FeAl2 [Fddd] by r2SCAN meta-GGA (remark: not an altermagnet) -> current spin polarization P (maximized over direction) 0.00 %, largest altermagnetic band splitting 0.00 eV, average altermagnetic (AM) splitting of opposite-spin bands 0.000 eV
perovskite RbMnF3 [Pm-3m] by r2SCAN+U -> maximum local moment m_max 4.26 μB, μ_0M_s 0.00 T, energy of the lowest non-ferromagnetic order relative to the ferromagnetic state -29 meV per magnetic atom
ScFePt2 [I4/mmm] by r2SCAN meta-GGA -> bulk modulus B_0 176 GPa
cubic Ru3Ge7 [Im-3m, cubic] by r2SCAN meta-GGA -> formation energy from the elements -0.16 eV atom⁻¹
triclinic CaSc5Mn3 [P-1, triclinic] by r2SCAN meta-GGA -> calculated density 3.43 g/cm3, energy above the convex hull of competing phases 64 meV/atom, E_coh 3.55 eV atom⁻¹, density of states at the Fermi level 0.84 per eV per atom
monoclinic Fe3CrO6 [Cm, monoclinic] by r2SCAN+U -> maximum local moment m_max 3.90 μB, μ_0M_s 0.21 T, energy of the lowest non-ferromagnetic order relative to the ferromagnetic state -189.9 meV per magnetic atom
SrMoSiO6 [P-1] by r2SCAN meta-GGA -> V/N 15.2 Å^3/atom
cubic RhBi3 [Im-3, cubic] by r2SCAN+rVV10 -> net magnetic moment μ 0.00 μB/atom
SrLaFeReO6 [P4/mmm] by r2SCAN+U -> V/N 12.4 Å^3/atom
tetragonal pentaniobium trisilicide [I4/mcm, tetragonal] by r2SCAN meta-GGA -> net magnetic moment μ 0.00 μB/atom
tetragonal Zr2TaNb2Mn6Fe2Al2 [I-4, tetragonal], (3 1 0) face by r2SCAN meta-GGA -> surface energy per unit area 2.30 J/m²
tetragonal MnGeTeO6 [P4_2nm, tetragonal] by r2SCAN+U+rVV10 -> maximum local moment m_max 4.09 μB, μ_0M_s 0.00 T, abs((N_↑ − N_↓)/(N_↑ + N_↓)) at E_F 0.00 %, energy of the lowest non-ferromagnetic order relative to the ferromagnetic state -6 meV per magnetic atom